Q: What does optB88-vdW//r2SCAN+rVV10 give for tetrakis(dimethylamido)hafnium adsorbed on amorphous HfO₂ bearing 6.7 fluorine atoms per square nanometer (A = 1.19 nm² per cell) (remark: not checked against measurements; one patch of a glass that a learned potential made; the slab has a lower form)?
A: The molecular adsorption energy, E(surface + molecule) − E(surface) − E(molecule) is -2.75 eV.

Task: estimate the transition-state theory on rev-vdW-DF2//r2SCAN+rVV10 result for MoO2Cl2 adsorbed on a full inhibitor layer of methanethiol (bound by MeSH → CH3S* + ½ H2; 6.2 per nm²) on bare TiN(100) surface (supercell area 1.78 nm², p_gas = 10 Pa) (remark: not checked against measurements; it binds more strongly between the inhibitors; its electronic state is in doubt; rates may be too high at low temperature; with estimated vibrations).
Answer: log10 of the equilibrium fractional coverage by the intact molecule at 400 °C, ignoring reactions -9.8